First-principles data

(001)-oriented Si with an otherwise Cl-saturated 2×1 surface reconstruction, reaction SiH3Cl(g) → SiH2Cl* + H* (dissociative adsorption) at the two atoms of one dimer (bare Si and bare Si), 2.36 nm² surface cell by r2SCAN+rVV10 (remark: so low a frequency is only rough) → lower bound on the imaginary frequency of the transition state 106 1/cm